Calculated properties

* Y₂Mo₂O₇ pyrochlore: r²SCAN calculated E_g 0.0 eV
* gamma′-tetrairon nitride in Pm3̄m, cubic: r²SCAN calculated E_g 0.0 eV